Computed values

At the r2SCAN+rVV10 level, atomic O adsorbed on hydroxylated monoclinic ZrO2(001), with 7.5 bridging OH per nm² (coverage 0.93 per nm²) (remark: a bond of the surface opens) shows a shortest bond from adsorbate O to surface Zr of 2.16 Å and a shortest bond length between adsorbate O and surface O of 1.46 Å.